At the ωB97M-V//r2SCAN+rVV10 level, the ligand transfer F* + AlH(CH3)2 → H* + AlF(CH3)2, which hands H to a top Al atom (originally bonded to 5 F) on AlF3 (amorphous) (simulation cell with a 1.39 nm² cross-section parallel to the surface) (remark: not checked against measurements; one site of one small amorphous model) shows an E_ads of the reactant prior to reaction (more negative = stronger binding) of -1.90 eV, an energy change of reaction, separated reactants to products after desorption of -0.18 eV, a ΔE_rxn (separated reactants → adsorbed products, before desorption) of -1.44 eV and an E_des of the gaseous product of 1.26 eV.